First-principles data

With DFT (LDA), we obtain for a (001) surface slab of Al₂NiTi (thickness ≈ 12 Å, indices referred to the ordered cell, Ag substituted for the outermost Al) a mean density of states in a window of roughly ±0.2 eV centred on EF of 0.620 states/eV per atom.
With DFT (PBEsol), we obtain for the (100) surface of MoCoNi2Si5 (I-4m2) (3.8 Å film) a mean density of states in a window of roughly ±0.2 eV centred on EF of 0.883 states/eV per atom.
With DFT (LDA), we obtain for the (101) Cu₅ScY₄ surface (P4/mmm, #123) (13.3 Å thick film) a mean density of states in a window of roughly ±0.2 eV centred on EF of 0.809 states/eV per atom.
With BEEF-vdW, we obtain for the (010) Ca₂Fe₂Ge₂N surface (C2/m, #12) (9.8 Å thick film) a mean density of states in a window of roughly ±0.2 eV centred on EF of 0.710 states/eV per atom.